Computed values

compound; symmetry; case; theory; ΔV/V_0 [%]
trigonal ReMoW₂Se₈; P3m1, no. 156; at 6 GPa; PBE+D3(BJ); -8.020
trigonal Nb₂TaN₃; P-3m1, no. 164; at 2.5 GPa; DFT-r2SCAN; -0.747
CaSrSn2O6; P4/mmm; at 3 GPa; DFT-PBEsol; -1.778
hexagonal Pd₂Ge; P6₃/mmc, no. 194; at 5 GPa; DFT-PBEsol; -2.596
rhombohedral CdCs₂SeSO₆; R3m, no. 160; at 4.5 GPa; DFT-r2SCAN; -8.267
Ga2TeSe; P-6m2; at 4 GPa; PBE+D3(BJ); -9.412
tetragonal ordered K₀.₈Na₀.₂Cl; I4/m, no. 87; at 4 GPa; DFT-PBE; -14.46
trigonal Mg₄As₂O₉; P-3, no. 147; at 4 GPa; DFT-PBE; -2.586
trigonal GaB₅N₄As₂; P3m1, no. 156; at 2 GPa; rev-vdW-DF2; -4.118
tetragonal ordered Ta₀.₅Nb₀.₅Ru; I4/mmm, no. 139; at 2.5 GPa; DFT-PBE; -0.994
trigonal ScGe₂SbTe₅; P3m1, no. 156; at 0.5 GPa; rev-vdW-DF2; -1.137
tetragonal ZnHg₆S₇; I-4m2, no. 119; at 2 GPa; DFT (LDA); -2.669
tetragonal Ti₂PbSrO₆; P4mm, no. 99; at 5 GPa; DFT-PBE; -5.811
rhombohedral ordered CoGe₀.₂₅Si₀.₇₅; R3, no. 146; at 3 GPa; DFT-r2SCAN; -1.261
trigonal ordered ZnS₀.₈₇₅Se₀.₁₂₅; P3m1, no. 156; at 5 GPa; DFT-PBEsol; -5.570
tetragonal TiHf₂O₆; I4/mmm, no. 139; at 4 GPa; DFT-PBEsol; -1.456
hexagonal dicalcium germanide (Ca₂Ge); P6₃/mmc, no. 194; at 4 GPa; DFT-PBEsol; -8.181
rhombohedral GaInSe₂Te; R3m, no. 160; at 2 GPa; PBE+D3(BJ); -3.891
RbPbI2Br; P4/mmm; at 2 GPa; DFT-PBE; -9.438
SrCd4S5; R-3m; at 3 GPa; DFT-PBEsol; -3.529
tetragonal ordered Mg₀.₆Zn₀.₄O; I4/mmm, no. 139; at 10 GPa; DFT-PBE; -5.480
tetragonal copper gallium oxide (CuGaO₂); I4mm, no. 107; at 8 GPa; r²SCAN+D3(BJ); -10.07
hexagonal Fe₂AsBr; P-6m2, no. 187; at 5 GPa; DFT-PBEsol; -6.792
TaVO5; I4mm; at 2 GPa; DFT-PBEsol; -1.341
1T-platinum diselenide; P-3m1, no. 164; at 2 GPa; PBE+D3(BJ); -2.891
LaYO3; P3m1; at 5 GPa; DFT-PBEsol; -3.558
Ta2O5; I4/mmm; at 10 GPa; DFT-PBEsol; -6.141
rhombohedral V₂Ti₃CN₄; R3m, no. 160; at 3 GPa; DFT-PBEsol; -0.943
rhombohedral FeMnO₃; R3c, no. 161; at 3 GPa; DFT-PBEsol; -1.331
trigonal Sb₂PI; P3m1, no. 156; at 3 GPa; r²SCAN+D3(BJ); -6.661
tetragonal ordered Hf₀.₂₅Zr₀.₇₅Se₂; P-4m2, no. 115; at 1 GPa; DFT (LDA); -1.068
GeSi3C3Sn; P3m1; at 3 GPa; rev-vdW-DF2; -3.370